| compound | space group | theory | remark | mixing energy relative to NbPSe and NbPS in the Immm structure [meV atom⁻¹] |
|---|---|---|---|---|
| Nb2P2SeS | C2, No. 5 | PBE | doubtful: it includes the strain energy of another functional's geometry | 14.79 |